Calculated properties

According to r2SCAN+SOC, an Al-for-Ti substitution (AlTi) in 1T-titanium ditelluride (1 out of 9) (remark: doubtful: it includes the strain energy of another functional's geometry) has a substitution energy of 1.7 eV.
At the r2SCAN+SOC level, C substituting for S in V5S4 (I4/m) (1 in 12) (remark: doubtful: it includes the strain energy of another functional's geometry) shows a substitution energy of 2.2 eV.
At the r2SCAN+rVV10 level, a Co-for-Pd substitution (CoPd) in ThPdPb (#216) (1 out of 8) shows a substitution energy of 1.8 eV.
At the DFT-PBEsol level, P substituting for N (site 2 of 3) in Nb6CN5 (P-6m2) (1 in 20) shows a substitution energy of 2.8 eV.
At the PET-OMat-S (machine-learned potential) level, W substituting for Mo in MoFeIr6 (P4/mmm) (1 in 4) (remark: not the ground state) shows a substitution energy of -0.1 eV.
At the DFT-r2SCAN level, Si substituting for P in GaAlPAs (P3m1) (1 in 9) (remark: doubtful) shows a substitution energy of 2.4 eV.
According to DFT-r2SCAN, a Pb-for-Ga substitution (PbGa) in Ba3Ga2Ge2 (#71) (1 out of 10) has a substitution energy of 0.3 eV.
At the BEEF-vdW level, a Cl-for-Se substitution (ClSe) (next to 2 Ir and 1 Ni) in IrNiSe4 (#12) (1 out of 24) shows a substitution energy of -0.4 eV.
According to optPBE-vdW, As substituting for Ge in PdPtGe (P63mc) (1 in 12) (remark: doubtful: it includes the strain energy of another functional's geometry) has a substitution energy of 0.6 eV.
At the DFT-r2SCAN level, a Sn-for-Bi substitution (SnBi) in Na2Li2CaBi2 (#166) (1 out of 8) shows a substitution energy of 1.3 eV.
At the r2SCAN+rVV10 level, a Cd-for-Zn substitution (CdZn) (site 1 of 4) in Ir2AgZn9 (#123) (1 out of 36) (remark: doubtful: it includes the strain energy of another functional's geometry) shows a substitution energy of 0.3 eV.
According to PET-OMat-S (machine-learned potential), a Cd-for-Cu substitution (CdCu) (site 5 of 5) in AgCu7 (#10) (1 out of 28) has a substitution energy of 0.2 eV.
At the DFT-HSE06 level, a W-for-Ta substitution (WTa) in TaNb2Ru5 (#55) (1 out of 4) (remark: doubtful: it includes the strain energy of another functional's geometry) shows a substitution energy of 1.2 eV.
At the DFT-r2SCAN level, a Cu-for-Co substitution (CuCo) (next to 8 Co, 2 Ta and 2 Ti) in Ti2TaCo7Pt2 (#10) (1 out of 14) shows a substitution energy of -1.1 eV.
According to r2SCAN+SOC, an Y-for-Ba substitution (YBa) (11-fold site) in Ba2InTe4 (#11) (1 out of 8) (remark: doubtful: it includes the strain energy of another functional's geometry) has a substitution energy of 1.2 eV.
According to DFT (LDA), Ga substituting for Al (next to 4 P) in Al4NP3 (Amm2) (1 in 24) (remark: doubtful: it includes the strain energy of another functional's geometry) has a substitution energy of 0.4 eV.